At the PBEsol level, In4Se3S2 [C2/m] (remark: without LO-TO splitting) shows a highest zone-center phonon frequency of 249 cm-1. At the PET-OMAD-S (machine-learned potential) level, ordered In0.4Ga0.2Al0.4N [I-4m2] (remark: without LO-TO splitting) shows a highest zone-center phonon frequency of 712 cm-1.